tetragonal Hf2ZrC2N (space group I4mm, No. 107) was studied in PBE, where its E_form equals -1.3 eV per atom. rhombohedral ordered AlP0.5As0.5 (space group R3m, No. 160) (+2.4% equibiaxial strain in (0001), other strain components zero) was studied in PBEsol, where its strain energy equals 14.42 meV atom⁻¹ and its average in-plane stress (tensile positive) equals 4.233 GPa. LaCeCu2Sn2 (space group P-3m1) was studied in PBE+D3 (remark: doubtful: it includes the strain energy of another functional's geometry), where its E_form equals -0.5 eV per atom. MgCo6Si4Ge2 (space group P3m1) (+2% biaxial strain in the (0001) plane, other dimensions held) was studied in PBEsol, where its nearest-neighbor distance averaged over all atoms equals 2.364 angstrom, its shortest Ge–X distance (X in the first shell) equals 2.383 angstrom and its distance from Ge to its farthest first-shell neighbor equals 2.605 angstrom.